Calculated properties

SG4 gives cubic La2Zr2Se7 (Fd-3m) (remark: doubtful) a directionally averaged hole effective mass (harmonic mean) of 0.230 m_0. DFT-r2SCAN predicts that monoclinic AgBi3S5 (C2/m) has a directionally averaged hole effective mass (harmonic mean) of 0.832 m_0. DFT-PBEsol gives orthorhombic Ba4SbI5 (Immm) (same cell size and shape as Ba4AsI5) a directionally averaged hole effective mass (harmonic mean) of 0.512 m_0. vdW-DF2 predicts that scheelite-type SrMoO4 (I41/a) (at a pressure of 12 GPa) (remark: doubtful) has a directionally averaged hole effective mass (harmonic mean) of 2.351 m_0. mTASK gives hexagonal LaAlSiO (P63mc) (at a pressure of 2.5 GPa) a directionally averaged hole effective mass (harmonic mean) of 0.709 m_0. r2SCAN+D3(BJ) gives C14H9I (Pnma) (at 1.5 GPa) (remark: doubtful: two programs disagree under rVV10) a directionally averaged hole effective mass (harmonic mean) of 2.386 m_0. r2SCAN+rVV10 gives orthorhombic Ca3YNP2 (Immm) (same cell size and shape as Ca3LaNP2) a directionally averaged hole effective mass (harmonic mean) of 0.287 m_0. r2SCAN+rVV10 gives monoclinic Ba2Sr4N3H3 (C2/m) (remark: doubtful) a directionally averaged hole effective mass (harmonic mean) of 1.792 m_0. DFT-r2SCAN predicts that trigonal RbLiHfF6 (P312) (remark: doubtful) has a directionally averaged hole effective mass (harmonic mean) of 5.907 m_0. GLLB-SC predicts that cotunnite HfO2 ((001) biaxial strain, ε = -3%) (remark: doubtful) has a directionally averaged hole effective mass (harmonic mean) of 1.062 m_0. DFT-r2SCAN predicts that C2H4N2S2 (P21/c) (remark: doubtful) has a directionally averaged hole effective mass (harmonic mean) of 2.790 m_0. optB86b-vdW predicts that Pb3MgS4 (P4/mmm) (+2% biaxial strain in the (001) plane) has a directionally averaged hole effective mass (harmonic mean) of 0.143 m_0. r2SCAN+D3(BJ) gives triclinic HfZrPdS6 (P1) ((010) biaxial strain, ε = +1%) a directionally averaged hole effective mass (harmonic mean) of 0.678 m_0, an E(ε) − E(0) of 2.045 meV atom⁻¹ and a mean in-plane normal stress in the tension-positive convention of 1.550 GPa. DFT-r2SCAN gives rhombohedral BaZnGe2O6 (R-3) (same cell size and shape as SrZnGe2O6) a directionally averaged hole effective mass (harmonic mean) of 1.878 m_0, an isotropic shear modulus μ (Hill approximation) of 56.09 GPa, a VRH Young's modulus of 149.7 GPa, a second-order elastic constant C11 of 289.9 GPa and a second-order elastic constant C12 of 109.3 GPa. GFN1-xTB (tight binding) gives trigonal ordered W0.75Mo0.25S1.75Te0.25 (P3m1) (remark: doubtful: it relaxed to a cell whose proportions differ from the given one's by over 8%) a directionally averaged hole effective mass (harmonic mean) of 1.093 m_0, an isotropic shear modulus μ (Hill approximation) of 38.91 GPa, a VRH Young's modulus of 97.55 GPa, a second-order elastic constant C11 of 200.7 GPa and a second-order elastic constant C12 of 27.59 GPa. DFT-PBEsol predicts that Li2Si3O7 (Pbcm) (+1.6% uniaxial strain along [100]) (remark: doubtful) has a directionally averaged hole effective mass (harmonic mean) of 4.233 m_0.